At the r2SCAN on HSE06 geometries level, a N vacancy adjacent to a Sn substitutional on Ga in alpha-GaN (charge +1, spin 1/2, about C1 symmetry, nucleus: Ga with 3 N at 1.92 to 1.96 Å, with the most spin) (remark: the isotropic part lacks core polarization; in a test radical the isotropic part was over 25% off the all-electron value) shows an isotropic hf interaction constant a of ⁶⁹Ga of 740 MHz and a Ga-69 dipolar hyperfine constant A_dip (A∥ = A_iso + 2A_dip) of 39.5 MHz.
According to HSE06, a S substitutional on O adjacent to a S substitutional on O in monoclinic Ga2O3 (charge +1, spin 1/2, on the O site with 3 Ga at a mean 1.91 Å and the O site with 3 Ga at a mean 1.91 Å, about Ci symmetry, nucleus: Ga with 3 O at 1.81 to 1.83 Å and 1 S at 2.22 Å, 2.22 Å from the atom with the most spin, mean of 2 alike) (remark: this charge is never the stable one; the isotropic part lacks core polarization) has an isotropic hf interaction constant a of ⁶⁹Ga of -27.2 MHz and a Ga-69 dipolar hyperfine constant A_dip (A∥ = A_iso + 2A_dip) of -1.34 MHz.